First-principles data

## Pb4Sn11VTe16 [Cm]
r²SCAN+rVV10 results
volume per atom: 32 Å^3/atom